Simulation summary

orthorhombic CoPS [Pca2₁] was studied in WC (remark: doubtful), where its hole mass (harmonic mean over directions) equals 0.525 m_e. Within HSEsol, monoclinic Pb₂Sn₂HgS₅ [Cm] (remark: doubtful) is found to have a hole mass (harmonic mean over directions) of 0.578 m_e. Within MGGAC, monoclinic Cd₄GeSiO₈ [P2/m] ((010) plane strained biaxially by +2.4%, remaining dimensions unchanged) is found to have a hole mass (harmonic mean over directions) of 2.260 m_e. Within GAM, monoclinic Zn₄SbP₃Br₄ [Cm] is found to have a hole mass (harmonic mean over directions) of 0.403 m_e. Within rev-vdW-DF2, AlBNP [C2/m] is found to have a hole mass (harmonic mean over directions) of 0.703 m_e, a shear modulus (Hill average) of 56.48 GPa, a Young's modulus (Hill average) of 145.9 GPa and a Poisson's ratio (Hill average) of 0.292. CsBe4As3 [P4/mmm] was studied in DFT-r2SCAN, where its hole mass (harmonic mean over directions) equals 0.281 m_e. triclinic C₁₈H₁₀Cl₂O₂Se₂ [P1̄] was studied in rVV10 (remark: doubtful), where its hole mass (harmonic mean over directions) equals 4.809 m_e. Within TASK, trigonal CsGeBiI₆ [P3̄1m] is found to have a hole mass (harmonic mean over directions) of 1.896 m_e. Within PBEsol+D3(BJ), tetragonal CClP [I4mm] (external pressure of 1.5 GPa) is found to have a hole mass (harmonic mean over directions) of 0.860 m_e, an elastic constant C11 of 14.47 GPa, an elastic constant C12 of 20.93 GPa, an elastic constant C13 of 9.12 GPa and an elastic constant C33 of 41.59 GPa. Within HSE06+D3(BJ), monoclinic C₁₄H₈Se₂ [P2₁/c] (remark: doubtful) is found to have a hole mass (harmonic mean over directions) of 3.227 m_e. Within DFT-r2SCAN, BaSrLi2Sb2 [P-3m1] is found to have a hole mass (harmonic mean over directions) of 0.233 m_e. BaSrAg2Te2F2 [P4mm] was studied in DFT-PBEsol, where its hole mass (harmonic mean over directions) equals 0.426 m_e. C6H5BrN2 [P-1] (at 2 GPa) was studied in HSE06+D3 (remark: doubtful), where its hole mass (harmonic mean over directions) equals 3.249 m_e. tetragonal BaCu₂O₂ [I4₁/amd] (-1% [100] uniaxial strain) was studied in DFT-PBEsol, where its hole mass (harmonic mean over directions) equals 0.852 m_e, its energy relative to the unstrained cell equals 0.485 meV/atom and its uniaxial stress, positive in tension equals -0.811 GPa. monoclinic CH₇N₇O₄ [Pc] ((001) plane strained biaxially by +3.6%, remaining dimensions unchanged) was studied in r²SCAN+D3(BJ) (remark: doubtful), where its hole mass (harmonic mean over directions) equals 5.859 m_e. Within vdW-DF3-opt1, tetragonal CClN [I4mm] (remark: doubtful) is found to have a hole mass (harmonic mean over directions) of 1.511 m_e. Ge2SSe [Pmn21] (+1.6% biaxial strain in the (010) plane, other dimensions held) was studied in r²SCAN+rVV10, where its hole mass (harmonic mean over directions) equals 2.175 m_e. monoclinic AgTaO₃ [C2/m] (external pressure of 1.5 GPa) was studied in DFT-PBEsol (remark: doubtful), where its hole mass (harmonic mean over directions) equals 1.277 m_e. Within optB88-vdW, 1T-PtS₂ [P3̄m1] (+2.25% shear deformation between [112̄0] and [0001]) (remark: doubtful) is found to have a hole mass (harmonic mean over directions) of 0.900 m_e. Within vdW-DF-cx, monoclinic C₂H₄N₂S₂ [P2₁/c] (remark: doubtful) is found to have a hole mass (harmonic mean over directions) of 2.610 m_e. Within DFT (LDA), orthorhombic Na₂SeO₄ [Cmcm] (-1.5% [010] uniaxial strain) is found to have a hole mass (harmonic mean over directions) of 2.977 m_e. Within TM, tetragonal Sr₄Bi₂S [I4/mmm] is found to have a hole mass (harmonic mean over directions) of 0.186 m_e. Within DFT-r2SCAN, orthorhombic BeSiN2 [Pna21] (-1.5% biaxial strain in the (001) plane) is found to have a hole mass (harmonic mean over directions) of 0.945 m_e, an energy relative to the unstrained cell of 7.736 meV/atom and a mean in-plane stress, positive in tension of -9.723 GPa. tetragonal Al₄SnSiSe₂ [I4̄] was studied in DFT-PBEsol, where its hole mass (harmonic mean over directions) equals 0.474 m_e. triclinic C₁₆H₄Cl₄N₄ [P1̄] was studied in DFT (LDA) (remark: doubtful), where its hole mass (harmonic mean over directions) equals 1.480 m_e. monoclinic C₃H₈ClNO₄ [P2₁/c] (external pressure of 3 GPa) was studied in r²SCAN+D3(BJ)-ATM (remark: doubtful), where its hole mass (harmonic mean over directions) equals 3.831 m_e. Within rVV10, monoclinic C₇H₃F₂P [P2₁/m] (remark: doubtful) is found to have a hole mass (harmonic mean over directions) of 3.919 m_e. Within DFT-PBEsol, a sheet of CdI2 is found to have a hole mass (harmonic mean over directions) of 0.721 m_e. Within WC, KNaTa2O6 [Amm2] (remark: doubtful) is found to have a hole mass (harmonic mean over directions) of 1.536 m_e. rhombohedral SbGaO₃ [R3m] was studied in DFT (LDA), where its hole mass (harmonic mean over directions) equals 1.583 m_e. tetragonal SrCu₂SiS₄ [I4̄2m] was studied in DFT-PBEsol, where its hole mass (harmonic mean over directions) equals 0.674 m_e and its median energy of the optical transitions equals 5.346 eV. monoclinic C₈H₂₀AuF₆N₄P [C2/m] (external pressure of 1 GPa) was studied in rVV10 (remark: doubtful), where its hole mass (harmonic mean over directions) equals 3.139 m_e.